Relaxed structures from a DFT study of interstitial O near the interface of SiO2 on 4H-SiC(1-100)

They can include metastable forms and reference structures, such as a clean host or a free molecule. Learned potentials proposed many of the starting structures, and made any amorphous part.

A periodic cell (C80H4O70Si112), relaxed in r2SCAN:
266
Lattice="12.3112 0 0 0 10.0772 0 -0.1149 0.7693 25.09" pbc="T T T"
C 4.619 7.195 0.125
Si 7.633 5.181 0.198
Si 4.545 5.278 0.167
C 7.759 7.084 0.225
C 1.488 7.188 0.207
H 3.043 10.047 0.167
Si 10.76 5.163 0.332
Si 1.495 5.294 0.29
C 10.745 7.061 0.349
Si 6.104 2.7 1.14
Si 3.038 2.788 1.137
C 6.086 4.583 1.058
C 9.168 4.559 1.127
Si 3.061 7.771 1.102
Si 6.163 7.782 1.055
Si 9.194 2.715 1.229
Si 12.304 2.667 1.157
C 0 4.553 1.161
C 3.045 4.685 1.178
Si 9.22 7.775 1.198
Si 12.287 7.772 1.169
C 3.05 9.64 1.188
C 6.173 9.666 1.159
C 9.2 9.67 1.178
C 12.241 9.651 1.186
Si 1.505 0.205 2.037
Si 4.598 0.212 2.021
C 1.534 2.099 2.034
C 4.561 2.11 2.013
Si 7.671 0.202 2.089
Si 10.732 0.2 2.094
C 7.642 2.099 2.069
C 10.752 2.095 2.071
Si 6.115 5.227 2.877
Si 9.19 5.226 2.915
Si 12.291 5.214 2.94
Si 3.051 5.262 2.941
C 6.149 7.127 2.854
C 9.215 7.122 2.947
C 12.29 7.115 2.931
C 3.058 7.15 2.901
Si 1.517 2.718 3.818
Si 4.577 2.72 3.803
Si 7.657 2.717 3.83
Si 10.748 2.715 3.835
C 1.517 4.608 3.837
C 4.589 4.611 3.805
C 7.652 4.606 3.801
C 10.736 4.603 3.813
Si 7.667 7.747 3.809
Si 10.754 7.744 3.834
Si 1.518 7.758 3.815
Si 4.604 7.762 3.779
C 1.504 9.646 3.817
C 7.672 9.635 3.845
C 4.598 9.65 3.803
C 10.742 9.633 3.852
Si 3.05 0.194 4.698
Si 6.127 0.197 4.708
Si 9.208 0.192 4.733
Si 12.285 0.195 4.722
C 3.047 2.091 4.702
C 6.117 2.091 4.694
C 9.206 2.091 4.717
C 12.286 2.093 4.712
Si 1.507 5.236 5.614
Si 4.589 5.236 5.583
Si 7.662 5.236 5.586
Si 10.741 5.235 5.595
C 1.513 7.131 5.601
C 4.596 7.133 5.569
C 7.669 7.128 5.588
C 10.749 7.126 5.607
Si 3.043 2.714 6.474
Si 6.125 2.713 6.462
Si 9.21 2.715 6.493
Si 12.278 2.716 6.487
C 3.052 4.605 6.495
C 6.121 4.601 6.465
C 9.207 4.605 6.482
C 12.27 4.606 6.498
Si -0.029 7.751 6.502
Si 3.058 7.751 6.481
Si 6.132 7.754 6.472
Si 9.209 7.753 6.49
C -0.029 9.639 6.498
C 3.046 9.64 6.479
C 6.13 9.641 6.48
C 9.214 9.641 6.504
C 4.588 2.086 7.33
C 1.497 2.088 7.363
C 7.664 2.088 7.355
C 10.751 2.097 7.399
Si 1.506 10.27 7.379
Si 4.587 10.268 7.357
Si 7.67 10.271 7.372
Si 10.752 10.274 7.398
Si 6.12 5.232 8.235
C 6.141 7.124 8.243
Si 3.051 5.23 8.284
Si 9.208 5.236 8.265
Si 12.261 5.234 8.285
C -0.039 7.127 8.29
C 3.058 7.125 8.269
C 9.21 7.129 8.269
Si 1.486 2.705 9.135
Si 4.59 2.711 9.085
Si 7.662 2.715 9.125
C 7.654 4.602 9.099
Si 4.618 7.738 9.143
C 4.591 9.622 9.125
C 7.677 9.64 9.144
Si 10.751 2.721 9.191
C 1.487 4.595 9.156
C 4.606 4.6 9.17
C 10.727 4.613 9.215
Si 1.512 7.749 9.158
Si 7.672 7.755 9.152
Si 10.729 7.756 9.189
C 1.499 9.636 9.16
C 10.755 9.645 9.179
C 3.05 2.053 9.922
C 6.107 2.077 9.962
C 9.194 2.086 10.024
Si 3.056 10.232 10.018
Si 6.125 10.27 9.995
Si 9.213 10.279 10.047
C -0.017 2.105 10.117
Si -0.025 10.277 10.092
Si 7.644 5.241 10.848
Si 1.48 5.24 10.928
C 1.515 7.131 10.938
C 4.658 7.118 10.93
C 7.676 7.139 10.939
Si 4.644 5.224 10.985
Si 10.717 5.264 11.026
C 10.708 7.157 11.002
Si 3.033 2.701 11.622
Si 6.063 2.681 11.716
Si 9.207 2.692 11.796
C 3.031 4.59 11.752
C 9.119 4.568 11.777
Si 3.107 7.7 11.784
Si -0.033 7.77 11.818
Si 6.166 7.806 11.83
C 3.067 9.571 11.807
C 6.132 9.68 11.761
C 9.214 9.698 11.836
Si -0.018 2.76 11.939
C 6.204 4.554 11.861
C -0.049 4.656 11.943
Si 9.167 7.822 11.883
C -0.023 9.632 11.891
C 4.514 2.091 12.598
C 7.601 2.121 12.629
C 1.609 2.049 12.663
C 10.729 2.092 12.721
Si 1.561 10.22 12.711
Si 4.589 10.278 12.659
Si 7.643 10.335 12.669
Si 10.75 10.296 12.789
O 8.697 4.947 13.151
O 3.284 6.925 13.238
O 12.246 7.114 13.322
Si 7.154 4.448 13.526
Si 2.992 5.333 13.46
O 6.363 7.5 13.461
O 8.951 7.571 13.518
Si 0.082 5.517 13.634
H 10.654 2.48 13.747
O 7.309 2.834 13.885
O 2.123 2.523 13.963
Si 3.768 2.77 14.137
H 4.628 9.82 14.063
O 1.565 5.246 14.205
O 1.704 9.713 14.248
O 7.594 9.733 14.186
O 4.007 4.397 14.332
Si 7.628 8.104 14.339
O 10.786 9.822 14.357
O 11.392 5.125 14.838
O 6.65 5.113 14.872
O 4.205 2.06 15.496
Si 1.708 8.978 15.69
O 2.723 7.701 15.756
O 7.593 7.847 15.936
Si 11.134 9.431 15.894
O 0.172 8.525 15.972
Si 11.331 4.737 16.409
Si 6.102 5.143 16.39
O 5.04 6.371 16.427
O 10.974 3.158 16.496
O 9.881 8.741 16.614
O 11.463 0.658 16.765
Si 3.946 7.481 16.812
O 2.234 10.048 16.805
Si 4.205 2.808 16.933
O 5.504 3.751 16.973
O 2.978 3.853 17.094
O 10.131 5.548 17.114
O 4.582 8.983 17.07
O 0.459 4.941 17.178
Si 8.428 8.419 17.244
O 7.415 5.296 17.274
Si 11.69 2.062 17.449
O 0.946 2.41 17.61
Si 3.562 10.096 17.746
Si 1.545 3.9 17.823
O 4.146 1.527 17.941
Si 8.787 5.612 18.02
O 7.687 9.713 17.951
O 3.252 7.038 18.218
O 8.607 7.217 18.351
O 11.099 2.177 18.939
O 8.906 4.456 19.169
O 3.228 9.496 19.227
O 1.834 4.195 19.385
Si 7.902 10.357 19.464
Si 3.522 7.921 19.551
O 9.476 10.032 19.63
O 7.77 1.938 19.727
O 5.079 7.737 19.906
O 0.238 8.108 19.869
Si 8.535 3.328 20.302
O 11.162 8.047 20.348
Si 11.269 2.168 20.543
O 6.976 9.467 20.493
O 2.566 7.37 20.718
Si 10.469 9.494 20.764
Si 1.277 4.237 20.899
Si 6.177 8.127 21.016
O 9.868 2.789 21.063
O 0.191 3.053 21.086
O 0.574 5.683 21.112
Si 0.995 7.238 21.068
O 11.492 10.71 21.056
O 7.055 6.788 21.264
O 7.793 4.248 21.448
O 2.505 4.023 21.967
O 9.479 9.077 21.959
Si 7.844 5.704 22.185
O 9.29 6.46 22.406
O 5.38 8.34 22.401
O 0.669 7.938 22.476
Si 9.349 7.947 23.08
O 2.927 9.037 23.137
Si 2.782 4.467 23.498
Si 1.394 8.814 23.617
Si 4.474 8.937 23.578
O 7.317 5.505 23.719
O 0.741 10.316 23.664
O 5.008 10.485 23.712
O 4.127 5.387 23.757
O 7.656 0.921 23.858
O 10.493 0.906 23.882
O 1.501 5.407 23.885
O 7.967 8.261 23.924
H 10.713 5.505 24.018
O 10.65 8.196 24.024
Si 6.181 1.126 24.553
Si 11.98 1.058 24.56
Si 9.073 1.23 24.602
O 2.877 3.237 24.589
O -0.084 2.674 24.766
O 5.959 2.734 24.75
O 9.082 2.852 24.815

A periodic cell (C80H4O70Si112), relaxed in r2SCAN:
266
Lattice="12.3112 0 0 0 10.0772 0 -0.1149 0.7693 25.09" pbc="T T T"
Si 7.63 5.162 0.177
Si 4.532 5.279 0.17
C 7.761 7.07 0.2
C 1.491 7.184 0.231
C 4.606 7.192 0.15
H 3.038 10.033 0.171
Si 10.753 5.148 0.343
Si 1.483 5.294 0.309
C 10.743 7.041 0.364
C 6.08 4.577 1.047
Si 6.164 7.773 1.05
Si 6.099 2.693 1.133
Si 3.031 2.785 1.123
C 9.159 4.545 1.126
Si 3.057 7.766 1.123
Si 9.189 2.701 1.223
Si 12.299 2.654 1.156
C 12.304 4.54 1.172
C 3.038 4.679 1.182
Si 9.215 7.761 1.193
Si 12.283 7.763 1.177
C 3.046 9.634 1.195
C 12.238 9.642 1.189
C 6.17 9.657 1.156
C 9.195 9.656 1.175
Si 1.501 0.198 2.038
Si 4.596 0.206 2.019
C 1.531 2.091 2.031
C 4.555 2.105 2.004
Si 7.668 0.193 2.085
Si 10.726 0.189 2.092
C 7.637 2.09 2.066
C 10.747 2.084 2.071
Si 6.114 5.221 2.871
Si 9.184 5.216 2.913
Si 12.286 5.206 2.946
Si 3.048 5.255 2.945
C 3.055 7.143 2.914
C 6.15 7.121 2.851
C 9.21 7.113 2.946
C 12.287 7.107 2.939
Si 1.516 2.712 3.815
Si 4.574 2.715 3.797
Si 7.654 2.711 3.826
Si 10.744 2.708 3.833
C 1.514 4.602 3.84
C 4.589 4.606 3.804
C 7.647 4.599 3.8
C 10.73 4.596 3.816
Si 7.666 7.74 3.808
Si 10.75 7.737 3.833
Si 1.515 7.752 3.82
Si 4.604 7.757 3.78
C 1.502 9.64 3.82
C 4.597 9.646 3.803
C 7.67 9.629 3.844
C 10.738 9.626 3.851
Si 3.049 0.19 4.697
Si 6.126 0.193 4.706
Si 9.205 0.187 4.732
Si 12.282 0.19 4.721
C 3.046 2.086 4.7
C 6.115 2.087 4.692
C 9.202 2.085 4.717
C 12.284 2.087 4.711
Si 1.506 5.232 5.615
Si 4.59 5.233 5.581
Si 7.66 5.232 5.584
Si 10.738 5.231 5.596
C 1.511 7.127 5.606
C 4.598 7.13 5.571
C 7.668 7.124 5.588
C 10.747 7.122 5.608
Si 3.043 2.712 6.472
Si 6.124 2.711 6.46
Si 9.209 2.712 6.492
Si 12.277 2.713 6.486
C 3.053 4.603 6.495
C 6.121 4.599 6.466
C 9.204 4.602 6.484
C 12.269 4.603 6.498
Si 3.058 7.749 6.48
Si 12.28 7.749 6.502
Si 6.134 7.752 6.471
Si 9.208 7.75 6.49
C -0.031 9.637 6.498
C 3.046 9.638 6.479
C 6.131 9.64 6.481
C 9.213 9.638 6.504
C 4.588 2.086 7.331
C 1.497 2.087 7.362
C 7.664 2.088 7.357
C 10.75 2.095 7.4
Si 1.505 10.269 7.378
Si 4.588 10.268 7.354
Si 7.671 10.271 7.372
Si 10.751 10.273 7.398
Si 6.123 5.233 8.236
C 6.143 7.125 8.244
Si 3.054 5.231 8.282
Si 9.208 5.236 8.265
Si 12.262 5.233 8.283
C -0.039 7.126 8.29
C 3.059 7.125 8.269
C 9.21 7.129 8.269
Si 1.487 2.705 9.133
Si 4.593 2.714 9.085
Si 7.664 2.717 9.126
C 7.655 4.605 9.105
Si 4.619 7.741 9.14
C 4.593 9.626 9.123
C 7.68 9.643 9.147
Si 10.753 2.721 9.191
C 1.49 4.595 9.152
C 4.609 4.603 9.171
C 10.728 4.613 9.214
Si 1.512 7.751 9.157
Si 7.674 7.758 9.152
Si 10.729 7.756 9.188
C 1.499 9.637 9.162
C 10.756 9.645 9.18
C 3.052 2.056 9.922
C 6.11 2.084 9.966
C 9.197 2.089 10.027
Si 3.058 10.236 10.014
Si 6.126 10.276 9.993
C -0.014 2.104 10.118
Si -0.025 10.277 10.095
Si 9.218 10.283 10.051
Si 1.486 5.242 10.919
Si 7.647 5.245 10.854
C 1.516 7.134 10.938
C 4.659 7.124 10.926
C 7.678 7.144 10.94
Si 4.649 5.231 10.986
Si 10.721 5.266 11.022
C 10.708 7.159 11.001
Si 3.038 2.707 11.622
Si 6.068 2.695 11.72
C 3.036 4.596 11.749
Si 9.213 2.697 11.8
C 9.125 4.573 11.781
Si 3.109 7.708 11.778
Si -0.033 7.768 11.821
Si 6.165 7.813 11.823
C 3.072 9.578 11.802
C 6.134 9.687 11.758
C 9.222 9.704 11.844
Si -0.012 2.758 11.938
C 6.208 4.568 11.877
C -0.04 4.653 11.925
Si 9.169 7.827 11.882
C -0.024 9.632 11.899
C 4.52 2.101 12.598
C 7.605 2.135 12.63
C 1.618 2.055 12.667
C 10.735 2.094 12.73
Si 1.567 10.225 12.704
Si 4.592 10.288 12.657
Si 7.645 10.35 12.658
Si 10.758 10.297 12.816
O 8.708 4.956 13.155
O 3.286 6.937 13.231
O 12.229 7.099 13.321
Si 7.168 4.462 13.549
Si 2.998 5.346 13.455
O 6.357 7.506 13.456
O 8.948 7.582 13.519
Si 0.088 5.499 13.61
H 10.666 2.492 13.752
O 7.317 2.844 13.892
O 2.137 2.525 13.969
Si 3.782 2.789 14.137
H 4.628 9.83 14.062
O 1.57 5.253 14.197
O 1.706 9.706 14.233
O 7.591 9.754 14.175
O 4.021 4.419 14.327
Si 7.62 8.125 14.319
O 10.806 9.833 14.399
O 11.391 5.037 14.781
O 6.72 5.123 14.927
O 4.244 2.107 15.5
O 2.789 7.719 15.731
Si 1.744 8.969 15.67
O 7.572 7.913 15.921
Si 11.171 9.371 15.919
O 0.216 8.469 15.953
Si 11.352 4.573 16.328
O 11.107 2.973 16.388
Si 6.15 5.186 16.44
O 5.078 6.401 16.461
O 9.9 8.662 16.629
Si 3.981 7.513 16.827
O 2.271 10.064 16.759
O 11.541 0.52 16.887
Si 4.242 2.846 16.942
O 5.543 3.791 17.007
O 10.068 5.247 17.023
O 2.996 3.868 17.122
O 0.445 4.863 17.123
O 4.622 9.012 17.088
Si 8.384 8.568 17.188
O 7.431 5.411 17.373
Si 11.761 1.969 17.48
O 1.003 2.368 17.697
Si 3.587 10.135 17.723
Si 1.553 3.89 17.837
O 4.182 1.557 17.932
O 7.709 9.9 17.884
Si 8.848 5.237 18.079
O 3.227 7.09 18.202
O 8.172 7.622 18.539
O 11.103 2.154 18.936
O 8.87 3.938 19.024
O 9.109 6.608 18.98
O 3.196 9.574 19.196
O 1.781 4.301 19.38
Si 7.956 10.18 19.51
Si 3.304 7.987 19.554
O 9.545 9.786 19.596
O 7.786 1.695 19.952
O 4.766 7.699 20.164
O 11.642 8.106 20.342
Si 8.546 3.103 20.383
O 2.034 7.59 20.442
O 6.945 9.265 20.434
Si 11.306 2.11 20.543
Si 10.635 9.342 20.709
Si 1.194 4.312 20.886
O 11.558 10.652 20.999
O 9.912 2.673 21.139
O 0.204 3.044 21.062
O 0.371 5.705 21.076
Si 0.572 7.317 21.066
Si 6.076 8.014 21.054
O 6.909 6.634 21.248
O 7.847 4.178 21.411
O 2.441 4.136 21.942
O 9.642 8.992 21.932
Si 7.82 5.638 22.152
O 9.244 6.437 22.351
O 5.478 8.32 22.522
O 0.604 7.892 22.566
Si 9.363 7.906 23.061
O 2.93 8.957 23.104
Si 2.746 4.504 23.488
Si 1.398 8.787 23.632
Si 4.469 8.921 23.604
O 7.331 5.448 23.706
O 0.766 10.304 23.678
O 4.966 10.486 23.731
O 4.096 5.416 23.75
O 7.646 0.905 23.854
O 10.495 0.876 23.884
O 1.46 5.419 23.901
O 7.986 8.249 23.9
H 10.698 5.496 24.025
O 10.642 8.142 24.038
Si 6.169 1.115 24.549
Si 11.984 1.04 24.559
Si 9.071 1.209 24.595
O 2.861 3.259 24.567
O 5.955 2.725 24.744
O -0.09 2.659 24.765
O 9.081 2.832 24.811

A periodic cell (C80H4O70Si112, charge +2), relaxed in r2SCAN:
266
Lattice="12.3112 0 0 0 10.0772 0 -0.1149 0.7693 25.09" pbc="T T T"
Si 4.532 5.269 0.15
C 4.628 7.185 0.116
Si 7.625 5.145 0.184
C 7.776 7.054 0.202
C 1.483 7.181 0.22
H 3.043 10.036 0.158
Si 10.75 5.13 0.323
Si 1.484 5.292 0.299
C 10.735 7.033 0.337
C 6.077 4.571 1.049
Si 6.095 2.686 1.127
Si 12.299 2.657 1.149
Si 3.03 2.785 1.11
C 9.163 4.545 1.131
Si 3.06 7.768 1.107
Si 6.148 7.782 1.074
C 6.174 9.656 1.15
Si 9.186 2.698 1.225
C 12.304 4.548 1.171
C 3.042 4.68 1.177
Si 9.21 7.791 1.229
Si 12.29 7.78 1.183
C 3.05 9.635 1.181
C 12.237 9.649 1.182
C 9.2 9.664 1.172
Si 1.504 0.203 2.033
Si 4.592 0.209 2.015
C 1.533 2.095 2.027
C 4.554 2.103 2.001
Si 7.663 0.198 2.088
Si 10.731 0.199 2.094
C 7.635 2.09 2.066
C 10.748 2.089 2.069
Si 6.109 5.217 2.868
Si 9.185 5.215 2.913
Si 12.284 5.207 2.941
Si 3.048 5.256 2.936
C 3.058 7.145 2.902
C 6.148 7.119 2.855
C 9.21 7.113 2.948
C 12.283 7.108 2.934
Si 1.516 2.713 3.81
Si 4.572 2.714 3.792
Si 7.652 2.71 3.826
Si 10.744 2.71 3.831
C 1.515 4.603 3.836
C 4.587 4.605 3.803
C 7.647 4.6 3.799
C 10.731 4.598 3.816
Si 7.658 7.746 3.822
Si 10.753 7.745 3.846
Si 1.517 7.756 3.819
Si 4.597 7.76 3.786
C 1.504 9.642 3.813
C 4.599 9.646 3.798
C 7.672 9.629 3.843
C 10.74 9.629 3.85
Si 3.048 0.191 4.698
Si 6.122 0.195 4.71
Si 9.205 0.19 4.736
Si 12.284 0.192 4.723
C 3.046 2.086 4.698
C 6.113 2.086 4.691
C 9.202 2.086 4.715
C 12.286 2.088 4.708
Si 1.507 5.232 5.61
Si 4.588 5.232 5.58
Si 7.659 5.231 5.584
Si 10.738 5.231 5.595
C 1.513 7.126 5.601
C 4.598 7.129 5.57
C 7.669 7.123 5.59
C 10.747 7.121 5.611
Si 3.042 2.711 6.47
Si 6.123 2.71 6.459
Si 9.209 2.711 6.489
Si 12.278 2.712 6.482
C 3.054 4.601 6.494
C 6.121 4.597 6.466
C 9.205 4.6 6.482
C 12.271 4.601 6.497
Si -0.029 7.748 6.506
Si 3.057 7.748 6.485
Si 6.13 7.752 6.477
Si 9.207 7.75 6.497
C -0.028 9.635 6.497
C 3.048 9.636 6.478
C 6.131 9.638 6.48
C 9.214 9.637 6.504
C 4.588 2.083 7.333
C 1.498 2.084 7.361
C 7.664 2.085 7.354
C 10.752 2.091 7.395
Si 1.507 10.267 7.381
Si 4.586 10.265 7.362
Si 7.67 10.269 7.375
Si 10.752 10.27 7.401
Si 6.122 5.231 8.235
C 6.144 7.122 8.245
Si 3.054 5.228 8.282
Si 9.209 5.235 8.262
Si 12.265 5.232 8.28
C -0.036 7.122 8.289
C 3.062 7.122 8.27
C 9.211 7.125 8.27
Si 1.488 2.703 9.13
Si 4.59 2.711 9.085
Si 7.663 2.713 9.121
C 7.657 4.599 9.103
Si 4.62 7.737 9.15
C 4.595 9.621 9.129
C 7.68 9.638 9.147
Si 10.756 2.716 9.181
C 1.491 4.591 9.155
C 4.611 4.599 9.173
C 10.729 4.606 9.212
Si 1.514 7.746 9.162
Si 7.674 7.753 9.157
Si 10.732 7.75 9.191
C 1.504 9.633 9.161
C 10.76 9.638 9.179
C 3.053 2.05 9.925
C 6.112 2.074 9.967
C 9.199 2.078 10.019
Si 3.057 10.231 10.026
Si 6.128 10.267 10.005
C -0.014 2.098 10.114
Si -0.021 10.27 10.098
Si 9.218 10.271 10.051
Si 7.649 5.246 10.847
Si 1.485 5.24 10.925
C 1.518 7.129 10.938
C 4.665 7.121 10.935
C 7.68 7.137 10.94
Si 4.646 5.228 10.989
Si 10.728 5.259 11.015
C 10.712 7.147 10.997
Si 3.037 2.71 11.621
Si 6.058 2.686 11.713
Si 9.226 2.683 11.779
C 3.036 4.593 11.754
C 9.121 4.557 11.781
Si 3.106 7.701 11.789
Si -0.03 7.761 11.824
Si 6.173 7.803 11.845
C 3.072 9.575 11.812
C 6.138 9.681 11.771
C 9.222 9.69 11.837
Si -0.018 2.758 11.926
C -0.045 4.646 11.936
C 6.217 4.552 11.869
Si 9.174 7.812 11.887
C -0.017 9.624 11.893
C 4.516 2.095 12.605
C 7.606 2.111 12.647
C 1.618 2.048 12.67
C 10.732 2.076 12.725
Si 1.559 10.216 12.73
Si 4.592 10.28 12.675
Si 7.656 10.317 12.688
Si 10.759 10.279 12.804
O 8.726 4.928 13.148
O 3.287 6.929 13.236
O 12.24 7.101 13.321
Si 7.175 4.456 13.531
Si 2.991 5.341 13.468
O 6.38 7.486 13.468
O 8.965 7.55 13.513
Si 0.076 5.505 13.636
H 10.661 2.476 13.748
O 7.354 2.827 13.87
O 2.116 2.529 13.953
Si 3.763 2.784 14.148
H 4.632 9.825 14.079
O 1.562 5.24 14.2
O 7.611 9.712 14.197
O 4.013 4.408 14.328
O 1.71 9.74 14.266
Si 7.651 8.081 14.355
O 10.797 9.798 14.358
O 11.366 5.077 14.801
O 6.711 5.095 14.89
O 4.177 2.077 15.507
O 2.755 7.721 15.715
Si 1.732 8.988 15.708
O 7.642 7.815 15.944
Si 11.169 9.42 15.901
O 0.202 8.507 15.97
O 5.08 6.402 16.333
Si 11.311 4.715 16.384
Si 6.114 5.156 16.395
O 10.97 3.137 16.507
O 9.92 8.738 16.63
O 11.54 0.659 16.731
Si 4.002 7.513 16.743
O 2.261 10.04 16.837
Si 4.189 2.834 16.948
O 5.486 3.776 16.953
O 4.636 9.019 16.985
O 2.96 3.871 17.132
O 0.442 4.963 17.119
O 10.102 5.525 17.068
O 7.392 5.3 17.326
Si 8.471 8.393 17.258
Si 11.692 2.05 17.466
O 0.926 2.457 17.698
Si 3.631 10.108 17.726
Si 1.516 3.961 17.839
O 4.175 1.549 17.939
O 7.713 9.683 17.949
Si 8.794 5.588 18.026
O 3.349 7.05 18.155
O 8.654 7.194 18.367
O 11.044 2.077 18.937
O 8.944 4.423 19.165
O 3.404 9.495 19.216
O 1.74 4.376 19.384
Si 3.648 7.91 19.485
Si 7.969 10.296 19.464
O 9.526 9.854 19.608
O 7.866 1.873 19.729
O 5.183 7.653 19.876
O 1.444 7.79 20.048
Si 8.588 3.286 20.296
Si 11.279 2.103 20.536
O 11.294 7.998 20.507
O 7.024 9.439 20.506
O 2.707 7.333 20.706
Si 10.501 9.39 20.789
Si 1.167 4.302 20.888
O 0.217 2.997 21.024
Si 6.227 8.1 21.01
O 9.91 2.769 21.088
Si 0.301 7.265 21.104
O 11.484 10.651 21.071
O 0.287 5.653 21.164
O 7.112 6.774 21.297
O 7.833 4.211 21.441
O 2.418 4.117 21.938
O 9.468 9.096 22.003
Si 7.876 5.655 22.18
O 9.316 6.435 22.441
O 5.391 8.32 22.381
O 0.58 7.874 22.566
Si 9.314 7.934 23.066
O 2.916 8.981 23.124
Si 2.739 4.495 23.47
Si 4.471 8.916 23.544
Si 1.386 8.786 23.609
O 4.095 5.403 23.741
O 7.334 5.463 23.714
O 0.749 10.297 23.668
O 4.996 10.464 23.704
O 7.653 0.901 23.852
O 10.496 0.897 23.881
O 1.46 5.414 23.901
O 7.948 8.252 23.948
H 10.72 5.47 24.012
O 10.578 8.214 24.071
Si 6.173 1.112 24.533
Si 11.986 1.051 24.545
Si 9.072 1.224 24.582
O 2.859 3.256 24.562
O 5.953 2.718 24.741
O -0.085 2.668 24.761
O 9.074 2.843 24.811
